We ran rev-vdW-DF2 on *CHCHCHCHCHCHCHCH + *O → *CHCHCHCHCHCHCCH + *OH on Cu(111) and found that its C–H distance in the transition state, breaking bond is 1.38 Å, its length of the forming H-O bond in the transition state is 1.25 Å, its rigid-slab imaginary frequency at the first-order saddle point, given as a positive number is 1509 cm-1, its Q_ads^TS (Bader, net) is -1.76 e and its ΔZPE‡ (forward) is -0.17 eV. We ran r2SCAN on HSE06 geometries on the Fe_Si defect in 4H-silicon carbide (4H polytype, charge -1, spin 5/2, on the hexagonal site of Si, about C3v symmetry, nucleus: Si with 4 C at 1.85 to 1.90 Å, 3.08 Å from the atom with the most spin, mean of 3 alike) (remark: the isotropic part lacks core polarization) and found that its A_iso(²⁹Si) is -3.36 MHz and its axial spin-dipolar term b of the ²⁹Si A-tensor (A∥ = a_iso + 2b) is -0.64 MHz. We ran RPBE ΔSCF on r2SCAN+rVV10 geometries on a surface Ni atom (bonded to 5 Si, and to Cl of the adsorbate; level with the adsorbate-free surface's top heavy atom) beside intact adsorbed MoCl5 on bare (010) surface of NiSi (space group Pnma, b < a and b < c) (coverage 0.89 per nm²) (remark: its lab check passed, but had no case like this; the thin slab distorts; the surface is metastable, as it has a lower form; partly dissociated, with a bond stretched by over 18%; its calibration, in a metal, may not carry over; at best metastable, as a reacted form is lower) and found that its BE(Ni 2p3/2) relative to the Fermi edge with single-line experimental calibration is 852.60 eV. When an O atom (bonded to 2 In and 1 Ga; 3.18 Å from the defect) at interstitial H (charge -1; as a hydroxyl; nearest metals Zn at 2.3 Å, In at 2.6 Å, In at 2.7 Å, In at 2.8 Å and Ga at 2.9 Å) in low-density non-crystalline InGaZnO4 (mass density 4.75 g/cm³) is calculated with LAK on r2SCAN geometries (remark: such values missed their lab check; a learned potential made the glass; metals trap two of the electrons, and in HSE06 such forms are almost never as stable as charge +1; includes a lasting rearrangement of the glass), the NQCC C_Q for ¹⁷O is 5.03 MHz. When the H_i-Va_N complex in hexagonal boron nitride (at the measured lattice, charge -1, C1 but nearly Cs symmetry) is calculated with RPBE, the hydrogen–boron bond distance in the defect center is 1.175 Å. We ran r²SCAN on the 10 non-hydroxyl O atoms (those within 4 Å of the defect) at interstitial H (charge -1; as a hydroxyl; nearest metals Zn at 2.4 Å, Ga at 2.6 Å, Ga at 2.7 Å, Zn at 3.0 Å and Ga at 3.0 Å) in amorphous mixed oxide of indium, gallium and zinc in the atomic proportions 1:1:2 (remark: not checked against measurements; a learned potential made the glass; metals trap two of the electrons, and in HSE06 such forms are almost never as stable as charge +1; without the cell's charged background, about 0.2 eV higher per unit of positive charge) and found that its average O 1s XPS binding-energy shift (initial-state approximation, referenced to the same atoms without the defect) is -0.17 eV. We ran PBEsol + Landauer transport on a pair of C11b MoSi2(110) leads with 11.3 × 10¹⁴ atoms cm⁻² of C between them (listed from the bottom up, close-packed rows parallel) (remark: the same calculation in r2SCAN missed its lab check on sharp joins of pure metals; an idealized interface; sensitive to the cell, as the crystal has few channels; a lower structure may exist) and found that its area-specific resistance is 6.73 fΩ m², its mean reflection coefficient for electrons is 44.9 % and its area-normalised Landauer conductance, G/A is 0.06673 ×10¹⁵ S/m². When the gas-phase dissociative ionization e⁻ + MoO2Cl2(AsH3) → MoO2Cl(AsH3) + Cl⁺ + 2 e⁻ is calculated with ωB97M-V//ωB97X-D3(BJ) (remark: not checked against measurements), the minimum energy thermochemically required for the reaction at 0 K is 16.24 eV. When gaseous C2F5Cl (name: chloropentafluoroethane) is calculated with r2SCAN-D4//ωB97X-D3(BJ) (remark: not checked against measurements), the EA (adiabatic, highly elongated anion geometry) is 0.82 eV and the VDE of the anion (substantial bond elongation) is 3.03 eV. We ran r2SCAN+rVV10 on one Pd atom on free-standing monolayer 1H-MoSe2 with a vacancy of one Mo and three of its Se neighbours (cut from the upper face) (at the transition state for passing through) and found that its Δz from the sheet mid-plane (positive upward) is -1.32 Å, its Pd Bader charge is -0.04 e, its Pd magnetic moment (Hirshfeld) is 0.05 μ_B, its total spin moment of the cell is 0 μ_B, its nearest-neighbor Pd–Se distance is 2.39 Å and its nearest-neighbor Pd–Mo distance is 2.68 Å. We ran rev-vdW-DF2 on OSiO surface species on a NiSi2(111) slab with silicon termination and found that its shortest O-Si distance (adsorbate O, surface Si) is 1.72 Å, its shortest Si-Ni distance (adsorbate Si, surface Ni) is 2.28 Å, its shortest bond from adsorbate Si to surface Si is 2.37 Å and its oxygen–silicon bond length in the adsorbate is 1.67 Å. We ran r2SCAN on r2SCAN+rVV10 geometries on a surface Al atom (bonded to 3 N; 0.2 Å below the surface's top heavy atom; one of 6 alike) of bare AlN(10-10) and found that its ground-state Bader charge of Al is 2.33 e and its Bader charge of Al with the core hole (hole charge included) is 2.50 e. When gaseous Zr(allyl)Cl3 is calculated with PBE0-D3(BJ), the dipole moment of the molecule, μ is 3.65 D, the orbital energy of the HOMO is -7.28 eV, the calculated ΔE_HOMO-LUMO is 4.56 eV, the zero point energy is 192.4 kJ mol⁻¹, the absolute entropy at 298 K (standard state) is 431 J/(mol K) and the strongest infrared absorption peak, harmonic wavenumber is 893 cm-1. We ran r²SCAN on the Au_Zn defect in zinc oxide (charge -1, Au relaxed off the site) and found that its interatomic distance between Au and the 3rd through 4th nearest of the oxygen atoms neighboring it or its unrelaxed position is 2.62 Å and its stretching constant k(Au–O) for the 3rd–4th nearest O among atoms neighboring Au or its starting site is 1.0 eV/Å². When the gas-phase reaction Be(NEt2)2 → Be(NEt2) + NEt2 is calculated with a collision-limit estimate on ωB97M(2)//PBE0-D3(BJ) (remark: not checked against measurements), the upper-limit estimate of log10(k∞ / s⁻¹) at T = 200 °C is -27.9, the upper-limit estimate of log10(k∞ / s⁻¹) at T = 300 °C is -19.6 and the upper-limit estimate of log10(k∞ / s⁻¹) at T = 400 °C is -13.8. When aqueous [Ga(C2H4NO2)2(H2O)2]⁺ (octahedral, singlet, ligand bound by 2 amine N and 2 carboxyl O; ligand, in any protonation state: glycinate) is calculated with B3LYP-D4/C-PCM with no outer waters, the min. Ga–O bond length (ligand carboxyl O) is 1.953 Å, the longest bond distance between Ga and a carboxyl O of the ligand is 1.964 Å, the shortest bond length from Ga to the ligand's amine N is 2.054 Å, the longest bond length from Ga to the ligand's amine N is 2.065 Å, the shortest Ga–OH2 bond length is 2.074 Å and the longest Ga–OH2 bond length is 2.079 Å. When N2O adsorbed on Mo(110), with half a layer of O in threefold hollows (2×1) (coverage 0.89 per nm², reacted: split into N2 (on Mo) and O (on Mo), 1 N-O bond opened) is calculated with r2SCAN+rVV10 (remark: not checked against measurements; other products may be lower), the ΔE_ads, reactive, from the gas phase (exothermic < 0) is -4.60 eV. When the protolysis reaction RhCl(CO)2(g) + CH3CH(CH3)OH(g) → Rh(CH3CH(CH3)O)(CO)2(g) + HCl(g) is calculated with PW6B95-D3(BJ)//ωB97X-D3(BJ) (remark: the same calculation in ωB97M-V missed its lab check on transition metals' reaction enthalpies), the ΔHr(T = 298 K) is 48.7 kJ mol⁻¹. We ran HSE06-D3(BJ)//r2SCAN+rVV10 on the reaction Mo(CO)6 → Mo(CO)5* + CO at a full inhibitor layer of 2,2,6,6-tetramethyl-3,5-heptanedione (enol) (bound by Hthd + OH* → C11H19O2* + H2O; 1.4 per nm²), less one molecule per cell, on amorphous SiO2 with 4.1 OH per nm² (1.45 nm² cell) (remark: not checked against measurements; from a constrained structure, not a true saddle; one patch of a glass that a learned potential made; the slab has a lower form) and found that its saddle-point energy relative to the isolated reactants is 0.60 eV, its activation barrier relative to the adsorbed state is 1.52 eV and its ΔETS = ETS(with inhibitor) − ETS(without inhibitor), best site on each surface is 0.35 eV. When the etch reaction ZrF4(s) + 2 H(Me2amd)(g) → ZrF2(Me2amd)2(g) + 2 HF(g) (Me2amd = N,N'-dimethylacetamidinate) of ZrF4 bulk (C2/c) is calculated with HSE06-D3(BJ)//r2SCAN+rVV10 (remark: only r2SCAN+rVV10 has a lab check's verdict), the energy of the overall reaction per atom removed is 2.99 eV. We ran ωB97M-V//ωB97X-D3(BJ) on the gas-phase dissociation GePhCl3⁺ → GeCl3 + Ph⁺ (remark: not checked against measurements) and found that its D(0 K) is 2.39 eV. We ran rev-vdW-DF2//r2SCAN+rVV10 on the etch step (*Si)SiBr3 → *SiBr + SiBr2(g) (SiBr2 leaving; once the site has reacted with 2 HBr) on Br-terminated Si(100)-(2×1), one Br per dimer atom (1.18 nm² cell) (remark: r2SCAN+rVV10 missed its lab check on desorption; includes the strain of a crowded layer) and found that its reaction energy to the separated products is 0.25 eV and its E_des of the gaseous product is 0.40 eV. When one tantalum atom on an unsupported InSe monolayer with one selenium vacancy on the upper side is calculated with r2SCAN+rVV10 (remark: this method missed its lab check; a lower state that displaces an atom of the sheet isn't counted), the Eb at the lowest-energy site, relative to the free atom (positive = bound) is 4.99 eV, the E_f at the lowest-energy site (μ_Ta = bulk Ta) is 3.31 eV and the energy of the most strongly bound site measured from the adatom state on the pristine sheet is -0.47 eV. When one Na atom on free-standing monolayer h-BN with a four-atom hole (one N and its three neighbours) (at its deepest site) is calculated with r2SCAN+rVV10, the distance from the sheet's mid-plane is 0.19 Å, the Na Bader charge is 0.90 e, the Na magnetic moment (Hirshfeld) is 0.01 μ_B, the total spin moment of the cell is 3 μ_B, the nearest-neighbor Na–N distance is 2.46 Å and the nearest-neighbor Na–B distance is 2.81 Å. When *WF6 + *B → *WF5 + *BF on W(110) is calculated with harmonic transition-state theory on optB88-vdW//rev-vdW-DF2 (remark: the same calculation in rev-vdW-DF2 missed its lab check on barriers; DFT didn't follow the whole path), the base-10 logarithm of the per-site reverse rate constant in s⁻¹ at 300 °C and unit coverages is -12.4. When Se-for-In substitution in a freestanding monolayer of InSe is calculated with HSE (remark: not checked against measurements), the neutral formation energy referenced to solid Se and solid In is 2.73 eV, the formation energy of the neutral defect under In-rich conditions is 4.03 eV and the formation energy of the neutral defect under Se-rich conditions is 1.44 eV. When the unimolecular decomposition Pt(CO)2(PF3)⁻ → PF3 + Pt(CO)2⁻ in vacuum is calculated with ωB97M-V//ωB97X-D3(BJ) (remark: not checked against measurements), the D(0 K) is 1.56 eV. We ran DD-PBE0 on HSE06 geometries on the Va_Ga-Va_As complex in gallium arsenide (charge -1, spin 1/2, about Cs symmetry, nucleus: As with 4 Ga at 2.44 to 2.49 Å, 2.47 Å from the atom with the most spin, mean of 2 alike) (remark: this charge is never the stable one; the isotropic part lacks core polarization) and found that its isotropic part of the ⁷⁵As hyperfine interaction is 32.1 MHz and its b(⁷⁵As) (anisotropic hf term, A∥ = a + 2b) is 12.7 MHz. We ran PBEsol + Boltzmann transport with a constant mean free path on Pt5ZnAs (P4/mmm, tetragonal) (r2SCAN structure) (remark: the same calculation in r2SCAN missed its lab check) and found that its ordinary RH at 295 K (H ∥ a, low-field limit, negative if electron-like) is 6.09 ×10⁻¹⁰ m³/C, its RH (ordinary, B → 0, B ∥ c, T = 295 K, negative if electron-like) is 2.79 ×10⁻¹⁰ m³/C and its ordinary RH at 295 K (low-field limit, directional average, negative if electron-like) is 4.99 ×10⁻¹⁰ m³/C. We ran PBEsol + Boltzmann transport with a constant mean free path on MgRh6As4 (P-6m2, hexagonal) (r2SCAN structure) (remark: the same calculation in r2SCAN missed its lab check) and found that its ordinary RH at 295 K (H ∥ a, low-field limit, negative if electron-like) is -0.381 ×10⁻¹⁰ m³/C, its RH (ordinary, B → 0, B ∥ c, T = 295 K, negative if electron-like) is 8.58 ×10⁻¹⁰ m³/C and its ordinary RH at 295 K (low-field limit, directional average, negative if electron-like) is 2.61 ×10⁻¹⁰ m³/C. We ran scalar-relativistic r2SCAN on an isolated pair of neutral Pd and La atoms (lowest electronic state found, positive if the La end is positive) and found that its μ(R = 0.35 Å) is 3.73 D, its μ(R = 0.4 Å) is 3.90 D, its μ(R = 0.45 Å) is 1.20 D, its μ(R = 0.5 Å) is -0.06 D, its μ(R = 0.6 Å) is 0.77 D and its μ(R = 0.7 Å) is 1.80 D. We ran r2SCAN+rVV10 on a surface Ru atom (bonded to 9 Ru, and to Cl and Mo of the adsorbate; level with the adsorbate-free surface's top heavy atom; one of 2 alike) beside the adsorbed product of the step MoCl4* → MoCl3* + Cl* (earlier: MoCl5 dissociates at its bond to Cl) on bare Ru(0001) surface (coverage 0.99 per nm²) (remark: the product may have lower forms) and found that its shortest Ru–Ru bond length is 2.56 Å, its maximum bond distance r_max(Ru–Ru) is 2.78 Å, its surface–adsorbate Ru–Cl bond length is 2.46 Å and its surface–adsorbate Ru–Mo bond length is 2.86 Å.